First-principles data

HISS predicts that an O vacancy near the interface of SiO2 on the polar faces of 4H-SiC (1.7 Å into the amorphous SiO2 from interface 2, the C face, (000-1), of 4H-SiC against SiO2, at a site bonded to 2 Si) (remark: one site in one model; the same calculation in HSE06 missed its lab check) has a transition level above valence band of 4H-SiC (+2/0) of 1.11 eV and a transition level above valence band of 4H-SiC (0/-1) of 2.68 eV.